C1 Co1 Fe2 Ga1 (space group C2/m) was studied in r2SCAN, where its Vzz at the Ga nucleus equals 2.12 ×10²¹ V/m², its η of the EFG at Ga equals 0.29, its Ga quadrupolar coupling constant CQ (absolute value) equals 8.76 MHz, its highest zero-field quadrupole resonance frequency of the Ga nuclei equals 4.45 MHz, its Vzz at the C nucleus equals -0.30 ×10²¹ V/m² and its η of the EFG at C equals 0.43.

C3 O1 Sc8 Se3 (space group R-3m) was studied in r2SCAN, where its Vzz at the C nucleus equals -0.30 ×10²¹ V/m², its η of the EFG at C equals 0.71, its Vzz at the O nucleus equals -0.77 ×10²¹ V/m², its η of the EFG at O equals 0.00, its O quadrupolar coupling constant CQ (absolute value) equals 0.474 MHz and its highest zero-field quadrupole resonance frequency of the O nuclei equals 0.142 MHz.

Within r2SCAN, Ca1 Ge4 La1 Rh4 (space group P4/mmm) is found to have a Vzz at the Ca nucleus of -1.73 ×10²¹ V/m², a η of the EFG at Ca of 0.00, a Ca quadrupolar coupling constant CQ (absolute value) of 1.70 MHz, a highest zero-field quadrupole resonance frequency of the Ca nuclei of 0.365 MHz, a Vzz at the La nucleus of -7.92 ×10²¹ V/m² and a η of the EFG at La of 0.00.

CuTeF6 (space group Cc) was studied in r2SCAN+U, where its Vzz at the Cu nucleus equals -16.8 ×10²¹ V/m², its η of the EFG at Cu equals 0.44, its Cu quadrupolar coupling constant CQ (absolute value) equals 89.1 MHz, its highest zero-field quadrupole resonance frequency of the Cu nuclei equals 46.0 MHz, its Vzz at the Te nucleus equals -34.9 ×10²¹ V/m² and its η of the EFG at Te equals 0.13.

Ag1 Cu1 In2 S4 (space group I-42m) was studied in r2SCAN, where its Vzz at the Ag nucleus equals 0.32 ×10²¹ V/m², its η of the EFG at Ag equals 0.00, its Vzz at the Cu nucleus equals -1.87 ×10²¹ V/m², its η of the EFG at Cu equals 0.00, its Cu quadrupolar coupling constant CQ (absolute value) equals 9.96 MHz and its highest zero-field quadrupole resonance frequency of the Cu nuclei equals 4.98 MHz.

Within r2SCAN+rVV10, C6H16N2O7P2Zn (space group P-1) is found to have a Vzz at the Zn nucleus of -1.11 ×10²¹ V/m², a η of the EFG at Zn of 0.86, a Zn quadrupolar coupling constant CQ (absolute value) of 3.26 MHz and a highest zero-field quadrupole resonance frequency of the Zn nuclei of 0.883 MHz.

Within r2SCAN, Ta4 V1 W5 (space group P4/mmm) is found to have a Vzz at the V nucleus of -0.63 ×10²¹ V/m², a η of the EFG at V of 0.00, a V quadrupolar coupling constant CQ (absolute value) of 0.798 MHz and a highest zero-field quadrupole resonance frequency of the V nuclei of 0.171 MHz.

Within r2SCAN, Au1 Pd6 V1 (space group P4/mmm) is found to have a Vzz at the V nucleus of 1.79 ×10²¹ V/m², a η of the EFG at V of 0.00, a V quadrupolar coupling constant CQ (absolute value) of 2.26 MHz and a highest zero-field quadrupole resonance frequency of the V nuclei of 0.484 MHz.

Within r2SCAN, Hf2GaSi (space group P21/m) is found to have a Vzz at the Ga nucleus of -3.27 ×10²¹ V/m², a η of the EFG at Ga of 0.72, a Ga quadrupolar coupling constant CQ (absolute value) of 13.5 MHz, a highest zero-field quadrupole resonance frequency of the Ga nuclei of 7.33 MHz, a Vzz at the Si nucleus of -1.45 ×10²¹ V/m² and a η of the EFG at Si of 0.38.

Ba4Nb2O9 (space group P63/m) was studied in r2SCAN, where its Vzz at the Nb nucleus equals 6.57 ×10²¹ V/m², its η of the EFG at Nb equals 0.00, its Nb quadrupolar coupling constant CQ (absolute value) equals 50.8 MHz and its highest zero-field quadrupole resonance frequency of the Nb nuclei equals 8.47 MHz.

Ba1 O1 Se1 Zn1 (space group P63mc) was studied in r2SCAN, where its Vzz at the Se nucleus equals -13.8 ×10²¹ V/m² and its η of the EFG at Se equals 0.00.

La2 Mg9 Y1 (space group R-3m) was studied in r2SCAN, where its Vzz at the La nucleus equals -6.38 ×10²¹ V/m², its η of the EFG at La equals 0.00, its La quadrupolar coupling constant CQ (absolute value) equals 31.8 MHz and its highest zero-field quadrupole resonance frequency of the La nuclei equals 6.81 MHz.

Al4 Ba1 Pd2 Sr1 (space group Amm2) was studied in r2SCAN, where its Vzz at the Ba nucleus equals -11.4 ×10²¹ V/m², its η of the EFG at Ba equals 0.92, its Ba quadrupolar coupling constant CQ (absolute value) equals 65.2 MHz, its highest zero-field quadrupole resonance frequency of the Ba nuclei equals 36.9 MHz, its Vzz at the Sr nucleus equals 7.19 ×10²¹ V/m² and its η of the EFG at Sr equals 0.96.

Bi2 O2 Se1 (space group C2/c) was studied in r2SCAN+rVV10, where its Vzz at the Bi nucleus equals -26.4 ×10²¹ V/m², its η of the EFG at Bi equals 0.35, its Bi quadrupolar coupling constant CQ (absolute value) equals 270 MHz, its highest zero-field quadrupole resonance frequency of the Bi nuclei equals 44.5 MHz, its Vzz at the O nucleus equals -5.82 ×10²¹ V/m² and its η of the EFG at O equals 0.32.

Ga3 Ni12 Zn1 (space group P4/mmm) was studied in r2SCAN, where its Vzz at the Zn nucleus equals 0.34 ×10²¹ V/m², its η of the EFG at Zn equals 0.00, its Zn quadrupolar coupling constant CQ (absolute value) equals 1.00 MHz and its highest zero-field quadrupole resonance frequency of the Zn nuclei equals 0.300 MHz.

Ca2BiAlO6 (space group P21/c) was studied in r2SCAN, where its Vzz at the Ca nucleus equals -2.57 ×10²¹ V/m², its η of the EFG at Ca equals 0.19, its Ca quadrupolar coupling constant CQ (absolute value) equals 2.54 MHz, its highest zero-field quadrupole resonance frequency of the Ca nuclei equals 0.542 MHz, its Vzz at the Bi nucleus equals -4.49 ×10²¹ V/m² and its η of the EFG at Bi equals 0.92.

Within r2SCAN, Ca1 P3 (space group C2/m) is found to have a Vzz at the Ca nucleus of 1.78 ×10²¹ V/m², a η of the EFG at Ca of 0.91, a Ca quadrupolar coupling constant CQ (absolute value) of 1.75 MHz and a highest zero-field quadrupole resonance frequency of the Ca nuclei of 0.342 MHz.

Ti3MoAl (space group Cmcm) was studied in r2SCAN, where its Vzz at the Mo nucleus equals -1.72 ×10²¹ V/m², its η of the EFG at Mo equals 0.67, its Mo quadrupolar coupling constant CQ (absolute value) equals 0.915 MHz, its highest zero-field quadrupole resonance frequency of the Mo nuclei equals 0.256 MHz, its Vzz at the Al nucleus equals 0.28 ×10²¹ V/m² and its η of the EFG at Al equals 0.34.

Within r2SCAN+rVV10, Rb2 S2 Te1 (space group Cmc21) is found to have a Vzz at the Te nucleus of -98.0 ×10²¹ V/m², a η of the EFG at Te of 0.28, a Vzz at the S nucleus of 21.0 ×10²¹ V/m², a η of the EFG at S of 0.04, a S quadrupolar coupling constant CQ (absolute value) of 35.3 MHz and a highest zero-field quadrupole resonance frequency of the S nuclei of 17.6 MHz.

Within r2SCAN+rVV10, Ag1 Ba1 La1 Te3 (space group P21/m) is found to have a Vzz at the Ag nucleus of 2.01 ×10²¹ V/m², a η of the EFG at Ag of 0.00, a Vzz at the Ba nucleus of -2.52 ×10²¹ V/m², a η of the EFG at Ba of 0.60, a Ba quadrupolar coupling constant CQ (absolute value) of 14.4 MHz and a highest zero-field quadrupole resonance frequency of the Ba nuclei of 7.62 MHz.

Within r2SCAN, H1 I1 O6 Sr2 (space group P1) is found to have a Vzz at the H nucleus of 3.73 ×10²¹ V/m², a η of the EFG at H of 0.04, a H quadrupolar coupling constant CQ (absolute value) of 0.257 MHz, a highest zero-field quadrupole resonance frequency of the H nuclei of 0.196 MHz, a Vzz at the I nucleus of 10.9 ×10²¹ V/m² and a η of the EFG at I of 0.23.

Within r2SCAN+rVV10, Br1 C1 Gd1 (space group C2/m) is found to have a Vzz at the Br nucleus of 2.97 ×10²¹ V/m², a η of the EFG at Br of 0.01, a Br quadrupolar coupling constant CQ (absolute value) of 22.2 MHz and a highest zero-field quadrupole resonance frequency of the Br nuclei of 11.1 MHz.

Within r2SCAN+U, Br6 Cs1 Li1 Np1 (space group P-31c) is found to have a Vzz at the Cs nucleus of -5.06 ×10²¹ V/m², a η of the EFG at Cs of 0.00, a Cs quadrupolar coupling constant CQ (absolute value) of 0.420 MHz, a highest zero-field quadrupole resonance frequency of the Cs nuclei of 0.090 MHz, a Vzz at the Li nucleus of 0.00 ×10²¹ V/m² and a Vzz at the Br nucleus of 10.7 ×10²¹ V/m².

Within r2SCAN, Bi2 Mo1 Ti4 (space group I4/mcm) is found to have a Vzz at the Ti nucleus of 2.27 ×10²¹ V/m², a η of the EFG at Ti of 0.20, a Ti quadrupolar coupling constant CQ (absolute value) of 13.6 MHz, a highest zero-field quadrupole resonance frequency of the Ti nuclei of 2.90 MHz, a Vzz at the Mo nucleus of 7.64 ×10²¹ V/m² and a η of the EFG at Mo of 0.00.